Simulation summary

According to r²SCAN-D4/SMD//B3LYP-D4, the aqueous cleavage of the Hf-O bond of Hf(OH)2F-OHf(OH)3 (a cluster model of HfO2) by H3PO4 (3 further explicit waters, etchant at 1 mol/L, a path on which the metal first binds the new group) (remark: this method missed its lab check; includes the metal's uptake of water; the metal may hold too few waters; forms with a further bridge, which can be much lower, were left out) has a G_rel of the reactant complex (RC) at 25 °C, with the infinitely separated reactants set to zero of -103.5 kJ mol⁻¹, a G(TS1) − G(separated reactants) for Hf–O formation at 25 °C of -85.4 kJ mol⁻¹, a relative Gibbs energy of intermediate 1 (bond intact, new group other than H2O on the metal center, 25 °C, separated reactants = 0) of -136.3 kJ mol⁻¹, a Gibbs energy of the 2nd intermediate with respect to the infinitely separated reactants at 25 °C (bond retained, new group other than water coordinated to the metal) of -81.6 kJ mol⁻¹, a ΔG‡ for Hf-O bond cleavage via TS3 measured from the separated reactants at 25 °C of -67.6 kJ mol⁻¹ and a G_rel of the product complex (25 °C, reference: infinitely separated reactants) of -93.6 kJ mol⁻¹.